Simulation summary

ordered GeSe0.25S0.75 (space group P-1), Zr incorporated on the Ge sublattice, ordered alloy, Wyckoff position 2i with 2 S and 1 Se neighbors at an average distance of 2.48 Å by r2SCAN+rVV10 with HSE06 band edges (remark: a further charge may be stable) → highest stable defect charge state 2 e, lowest thermodynamically stable charge state 0.00 e
two-step (AB) thermal ALD of W on single-crystal W(110), A = WCl6, B = (CH3)3CNH2, doses: 10 Pa for 2 s then 100 Pa for 10 s, with 5 s purges by a mean-field microkinetic model on optB88-vdW//rev-vdW-DF2 (worse than guessing on published processes) (remark: this model missed its lab check; no growth of W; that may be false, as this functional puts deposition too far uphill) → net W gain per ALD cycle at a substrate temperature of 400 °C 0.00 atoms/nm²
amorphous multicomponent oxide with In, Ga and Zn cations in a mole ratio of 1:3:6, O atom (bonded to 1 In and 2 Zn; to 1 In and 3 Zn without the defect; 3.42 Å from the defect) at an O vacancy with one H 2.4 Å away (charge -1; as H on metal; the missing O was bonded to 2 In, 1 Ga and 1 Zn; the metals nearest to the vacant site are In at 1.7 Å, Ga at 1.9 Å, Zn at 2.3 Å, In at 2.6 Å and Zn at 3.4 Å) by r²SCAN (remark: not checked against measurements; a learned potential made the glass; it may ionize in a larger cell; metals trap two of the electrons, and in HSE06 such forms are almost never as stable as charge +1; without the cell's charged background, about 0.2 eV higher per unit of positive charge; with the core hole its sign may differ) → initial-state ΔBE(O 1s) vs. the O mean in the defect-free film -1.12 eV, initial-state O 1s core-level binding energy shift relative to the same atom in the defect-free structure -0.74 eV
amorphous gallium-zinc oxide (1:1 Ga:Zn), Zn atom (bonded to 4 O; to 5 O without the defect; 2.35 Å from the defect) at interstitial H (charge +1; as a hydroxyl; nearest metals Zn at 2.3 Å, Zn at 2.4 Å, Zn at 2.4 Å, Zn at 2.6 Å and Ga at 3.6 Å) by r²SCAN (remark: not checked against measurements; a learned potential made the glass; without the cell's charged background, about 0.2 eV higher per unit of positive charge; with the core hole its sign may differ) → initial-state ΔBE(Zn 1s) vs. the Zn mean in the defect-free film 0.10 eV, initial-state Zn 1s core-level binding energy shift relative to the same atom in the defect-free structure 0.07 eV